Calculated properties

DFT (PBEsol) predicts that Be12Co (space group I4/mmm) (-0.5% biaxial strain in the (001) plane) has a volume of 8 Å^3/atom.
SCAN predicts that HfSi5C3Ge3 (space group P3m1) (remark: doubtful) has a density of states within about 0.4 eV of the Fermi energy of 0.294 states/eV per atom.
DFT (PBE) gives Fe2Co3Ni3 (space group P-4m2) (-3% biaxial strain in the (001) plane) a density of states within about 0.2 eV of the Fermi energy of 0.856 states/eV per atom, a spin polarisation near the Fermi level of -59.14 %, a maximum site-projected spin moment of 2.727 Bohr magnetons, an E_strain of 17.50 meV atom⁻¹ and a mean in-plane stress σ_∥ (positive = tensile) of -8.609 GPa.
optB88-vdW predicts that NbRu2IrO8 (space group Imm2) (at 2.5 GPa) has a density of states within about 0.4 eV of the Fermi energy of 0.475 states/eV per atom.
DFT (r2SCAN) gives RhCo (space group P-3m1) a density of states within about 0.2 eV of the Fermi energy of 1.042 states/eV per atom, a spin polarisation near the Fermi level of -30.72 % and a maximum site-projected spin moment of 2.048 Bohr magnetons.
DFT (PBEsol) predicts that Sc4GaAl3N8 (space group Pm) (+2% uniaxial strain along [100], other dimensions held) has a mean NN distance of 2.083 angstrom, a d_min(Al–first shell) of 1.985 angstrom and a maximum distance from Al to its first-shell neighbors of 2.224 angstrom.
WC predicts that Hf2ZrSe6 (space group Immm) (remark: doubtful: it includes the strain energy of another functional's geometry) has a formation energy of -1.0 eV/atom.
DFT (PBE) gives NbMoO5 (space group Amm2) (at 6 GPa) a density of states within about 0.2 eV of the Fermi energy of 0.259 states/eV per atom, a spin polarisation near the Fermi level of 13.72 % and a maximum site-projected spin moment of 0.300 Bohr magnetons.
MACE-MPA-0 (machine-learned potential) predicts that CuPt-ordered InGaSb2 (space group R3m) (remark: without LO-TO splitting) has a top zone-centre optical mode of 194 cm⁻¹.
DFT (PBE) predicts that Sr3CaF8 (space group Pm-3m) has an ε_s of 8.
GFN1-xTB (tight binding) gives Ni4GeSi3 (space group Pm) (remark: doubtful: it relaxed to a cell whose proportions differ from the given one's by over 8%) a volume of 14 Å^3/atom.
DFT (PBE) predicts that ScAlN2 (space group P3m1) has a D_calc of 3.306 g/cm3, a mean NN distance of 1.952 angstrom, an a of 3.340 angstrom, a unit-cell edge length c of 5.196 angstrom and a ⟨d⟩ from the Sc site to its 4 NNs of 2.065 angstrom.
DFT (PBEsol) predicts that chalcopyrite CuGaSe2 (space group I-42d) (+1.6% biaxial strain in the (001) plane) has a lattice strain perpendicular to the (001) planes of -1.947 %.
MACE-MPA-0 (machine-learned potential) gives Na2MnGeS4 (space group I-42m) a volume of 21 Å^3/atom.
PET-OMat-S (machine-learned potential) gives CaY2CrO6 (space group R-3) (-3% biaxial strain in the (0001) plane) an E_strain of 24.99 meV atom⁻¹ and a mean in-plane stress σ_∥ (positive = tensile) of -10.69 GPa.
PET-OMat-S (machine-learned potential) gives SnSi6C7 (space group R3m) (-3% uniaxial strain along [1-100]) an E_strain of 12.21 meV atom⁻¹ and a stress along the uniaxial loading direction (positive for tension) of -11.65 GPa.
PBE+U gives MgMnRu3O8 (space group P6_3mc) a formation energy of -1.7 eV/atom.
DFT (PBE) predicts that thiospinel NiCo2S4 (+0.75% biaxial strain in the (001) plane) has a density of states within about 0.4 eV of the Fermi energy of 0.549 states/eV per atom.
CHGNet 0.3.0 (machine-learned potential) gives a freestanding sheet of GeSb2SeTe3 (+1% uniaxial strain along a shortest lattice vector) an E_strain of 0.081 meV atom⁻¹ and a uniaxial stress as force per unit width (positive for tension) of 0.135 N/m.
HSE06@PBE predicts that ZrSi5N8 (space group I-4) has a theoretical minimum direct band gap of 4.636 eV.
DFT (PBEsol) predicts that a sheet of In2SbBr (on the lattice of In2SbCl) (remark: doubtful) has a direction-averaged hole mass m_h (harmonic mean) of 0.710 m_0.
HSE06@PBE predicts that Ge3Si3N8 (space group P-6) (at 5 GPa) has a theoretical VBM–CBM gap of 4.8 eV.
PET-OMat-S (machine-learned potential) gives Fe4Co (space group Fmmm) (+4.5% shear strain between [100] and [010]) an E_strain of 7.699 meV atom⁻¹ and a stress in shear of 4.800 GPa.
PET-OMAD-S (machine-learned potential) gives Mg2CdO3 (space group C2/m) (+0.75% biaxial strain in the (100) plane) an E_strain of 0.944 meV atom⁻¹ and a mean in-plane stress σ_∥ (positive = tensile) of 1.877 GPa.